Calculated properties

1. otherwise Cl-saturated Si(001)(2×1), reaction BH3(g) → BH2* + H* (dissociative adsorption) at the two atoms of one dimer (bare Si and bare Si), slab model with a 2.36 nm² lateral cell: rev-vdW-DF2//r2SCAN+rVV10 (remark: r2SCAN+rVV10 missed its lab check on barriers; a higher saddle may lie on the way; the saddle covers only a later part of the step) activation barrier relative to the start of the reaction pathway 0.03 eV, relative energy of the transition state (zero = separated reactants) -2.04 eV, reverse barrier height Eb,rev 0.07 eV
2. otherwise H-saturated Ge(001)(2×1), reaction Si2H6(g) → SiH3* + SiH3* (dissociative adsorption) at the two atoms of one dimer (bare Ge and bare Ge), slab model with a 2.56 nm² lateral cell: HSE06-D3(BJ)//r2SCAN+rVV10 (remark: r2SCAN+rVV10 missed its lab check on barriers) activation energy from the adsorbed state 0.29 eV, relative energy of the transition state (zero = separated reactants) -0.30 eV, reverse barrier height Eb,rev 1.99 eV, energetic span δE, max(Ej − Ei) with state j after state i 0.29 eV
3. a-SiO2 (4.1 OH/nm²), etch step (*O)2SiCl2 + HCl(g) → (*O)SiCl3 + *OH (HCl breaking the Si-O back bond; once the site has reacted with 1 HCl), 1.45 nm² slab cell, reaction at the Si with starting bonds of 1.60 and 1.61 Å to O and 2.03 and 2.04 Å to Cl, of which the 1.61 Å one is cleaved: HSE06-D3(BJ)//r2SCAN+rVV10 (remark: r2SCAN+rVV10 missed its lab check on barriers; one patch of a glass that a learned potential made; one site of one small amorphous model; the surface is metastable, as it has a lower form) activation energy from the adsorbed state 1.48 eV, transition state energy ETS referenced to the free reactants 1.05 eV, back-reaction barrier 1.18 eV
4. clean Si(001)-2×1 having a lone germanium atom in the subsurface position just under the site, reaction SiH4(g) → SiH3* + H* (dissociative adsorption) at the two atoms of one dimer (bare Si and bare Si), slab model with a 2.36 nm² lateral cell: rev-vdW-DF2//r2SCAN+rVV10 (remark: r2SCAN+rVV10 missed its lab check on barriers) activation energy from the adsorbed state 0.31 eV, relative energy of the transition state (zero = separated reactants) -0.06 eV, reverse barrier height Eb,rev 1.98 eV